{"compound": "Sr3Rh2Sb3", "space_group": "Cmcm, orthorhombic", "method": "r²SCAN+rVV10", "interband ε2 (3 eV)": 7.4, "interband ε2 (5 eV)": 6.4}
{"compound": "Ba5Ag2", "space_group": "C2/c, monoclinic", "method": "DFT-r2SCAN", "formation energy [eV/atom]": -0.15}
{"compound": "AmO2", "space_group": "Fm-3m, cubic", "method": "DFT-r2SCAN", "bulk over shear modulus": 2.74, "longitudinal sound speed [km/s]": 4.94, "transverse sound speed [km/s]": 2.45, "mean sound speed [km/s]": 2.75, "Debye temperature [K]": 348, "minimum lattice thermal conductivity [W/(m K)]": 0.99}
{"compound": "C15H16N2", "space_group": "P-1, triclinic", "method": "r²SCAN+rVV10", "distance to the next valence band [eV]": 0.08}
{"compound": "Ba2SiSe3S", "space_group": "P21/m, monoclinic", "method": "r²SCAN+rVV10", "hole mass (along b) [m_e]": 0.23, "hole mass (along c) [m_e]": 3.9, "hole mass (normal to the bc plane) [m_e]": 29}
{"compound": "MoCrNiIr", "space_group": "Pmmm, orthorhombic", "method": "DFT-r2SCAN", "sizes of spin moments (with spin-orbit coupling, Mo) [μB]": 0.62, "sizes of spin moments (with spin-orbit coupling, Cr) [μB]": 1.92, "sizes of spin moments (with spin-orbit coupling, Ni) [μB]": 0.24, "net spin moment (with spin-orbit coupling) [μB per formula unit]": 0.96}
{"compound": "BaSn2As2", "space_group": "R-3m", "system": "119Sn Mössbauer spectrum", "method": "r²SCAN+rVV10", "isomer shift against CaSnO3 or SnO2 (Sn) [mm/s]": 2.80, "quadrupole splitting (Sn) [mm/s]": 0.58, "field gradient Vzz (Sn) [×10²¹ V/m²]": -6.97, "field gradient's asymmetry (Sn)": 0.00}
{"compound": "Co5Ni", "space_group": "P-62m, hexagonal", "method": "DFT-r2SCAN", "absorption of a small sphere in water (400 to 700 nm) [μm²/μm³]": 9.7, "absorption of a small sphere in water (700 to 1350 nm) [μm²/μm³]": 3.7}
{"compound": "C24H20Br2N2O4", "space_group": "P-1, triclinic", "method": "r²SCAN+rVV10", "elastic constant (C24) [GPa]": 3.0, "elastic constant (C25) [GPa]": 1.1, "elastic constant (C26) [GPa]": 2.5, "elastic constant (C34) [GPa]": -0.4, "elastic constant (C35) [GPa]": -0.1, "elastic constant (C36) [GPa]": 1.2}
{"compound": "Ba3Pd2Al9", "space_group": "Immm, orthorhombic", "method": "DFT-r2SCAN", "states at the Fermi level [per eV per atom]": 0.39}
{"compound": "AgInGa2", "space_group": "C2/m", "method": "DFT-r2SCAN", "states at the Fermi level per eV per atom of its element (Ag 4d)": 0.061, "states at the Fermi level per eV per atom of its element (In 5s)": 0.091, "states at the Fermi level per eV per atom of its element (In 5p)": 0.26, "states at the Fermi level per eV per atom of its element (Ga 4s)": 0.088, "states at the Fermi level per eV per atom of its element (Ga 4p)": 0.31}
{"compound": "RbSb", "space_group": "P21/c", "method": "r²SCAN+rVV10", "mean Bader basin volume (Rb) [Å³]": 31.8, "mean Bader basin volume (Sb) [Å³]": 50.9}